Computed values

trigonal InBPAs in P3m1 by LDA -> elastic Debye temperature 383.2 K
tetragonal Al3NP2 in P-4m2, uniaxial strain ε = -1.5% along [001] by PET-MAD-S 1.6 (machine-learned potential) -> volume 16.4 Å³ per atom
orthorhombic BaCu2O3 in Cmmm by HSE06 -> volume 15.0 Å³ per atom
AgInS2O8 in C2/m by HSE06 -> theoretical band gap 4.48 eV
orthorhombic Pb2HfTiO6 in Imm2, at a pressure of 8 GPa by PBEsol -> lowest optical phonon at the zone centre (negative if imaginary) 19.99 cm⁻¹
BaInFeF6 in P3m1 by SevenNet-0 (machine-learned potential) -> lowest optical phonon at the zone centre (negative if imaginary) -39.65 cm⁻¹
rhombohedral Pb3CdS2Se2 in R3m by PET-MAD-S 1.6 (machine-learned potential) -> volume 26.3 Å³ per atom
tetragonal SrMg2Zn2 in I4/mmm by PBEsol (remark: without LO-TO splitting) -> top optical phonon 243 cm⁻¹
cubic LuAl in Pm-3m, uniaxial strain ε = -1.6% along [001] by HSE06 -> theoretical band gap 0.00 eV
monoclinic Ba2CaB2S6 in C2/m by SevenNet-l3i5+D3(BJ) (machine-learned potential) -> energy of formation -1.55 eV per atom
hexagonal Ca2Ag6AlGa3 in P-6m2 by HSE06 -> energy of formation -0.24 eV per atom
SrScZn2Ga2 in P-3m1 by HISS -> volume 21.1 Å³ per atom